A C atom (in CO; bonded to O, and to Cu of the surface) of the adsorbed product of the step CoCp(CO)2 → Co(C5H5)(CO)* + CO* on bare (110)-oriented copper surface (adsorbed at a surface density of 0.93 × 10¹⁴ per cm²) was studied in r2SCAN+rVV10 (remark: the product may have lower forms), where its C–O bond length equals 1.14 angstrom, its C(adsorbate)-Cu(surface) bond distance equals 1.82 angstrom and its z − z(top heavy atom of the adsorbate-free surface) equals 1.9 angstrom.
A C atom (in C12H21O5Ti; bonded to O and 3 C; one of 2 alike) of the adsorbed product of the step O-Ti(C5Me5)(OMe)2* + O3 → O-Ti(OMe)2(C5Me5O3)* (earlier: Ti(C5Me5)(OMe)3 binds at O-H and loses OMe as MeOH) on (101) face of alpha-cristobalite SiO2 carrying 4.9 hydroxyls per square nanometre as single silanols (adsorbed at a surface density of 0.61 × 10¹⁴ per cm²) was studied in r2SCAN+rVV10 (remark: the product may have lower forms), where its C–O bond length equals 1.46 angstrom, its shortest C–C bond length equals 1.51 angstrom, its longest C–C bond equals 1.58 angstrom and its z − z(top heavy atom of the adsorbate-free surface) equals 2.6 angstrom.
Within r2SCAN+rVV10, a C atom (bonded to O and Co, and to 2 Ru of the surface) of intact adsorbed Co(CO)3(NO) on bare (0001)-oriented ruthenium surface (adsorbed at a surface density of 0.99 × 10¹⁴ per cm²) (remark: partly dissociated, with a bond stretched by over 18%) is found to have a C–O bond length of 1.21 angstrom, a C–Co bond length of 1.87 angstrom, a minimum adsorbate–substrate bond length d(C–Ru) of 2.04 angstrom, a C-Ru bond length to surface (max) of 2.43 angstrom and a z − z(top heavy atom of the adsorbate-free surface) of 1.8 angstrom.